Simulation summary

| Crystal | Space group | System | Method | Remark | Result |
|---|---|---|---|---|---|
| InN | No. 186 | wurtzite, uniaxial tension along [10-10], all other stress components relaxed | PBEsol | not checked against measurements | engineering strain corresponding to the ideal tensile strength 17.5 % |
| monoclinic ZrO2 | P21/c | C on O's site next to Sr on Zr's site, charge +2, at a 3-fold site of O, C1 symmetry, local vibrational mode: the 2nd highest of 3, an asymmetric O-C-O stretch | r²SCAN | the structure may be metastable in r2SCAN | mode kinetic energy fraction on the defect C 0.67; fractional contribution to the kinetic energy of the mode from one oxygen atom located 1.32 Å from the defect carbon 0.23; fractional contribution to the kinetic energy of the mode from one oxygen atom located 1.30 Å from the defect carbon 0.08 |
| initially bare rutile SnO2(110), after adsorbing 1.6 HBr per nm² | - | removal of one surface atom as H2O(g), 1.29 nm² cell | RPBE//r2SCAN+rVV10 | not checked against measurements; an upper bound; sensitive to the slab's thickness | energy cost of removal at the easiest site found, with any ligands abstracted from the surface 3.84 eV |
| gaseous dmae | - | name: 2-dimethylaminoethoxyl radical | binary-encounter-Bethe (BEB) theory on G0W0 levels//ωB97X-D3(BJ) | this method missed its lab check | peak total electron-impact ionisation cross-section 15.6 Å² |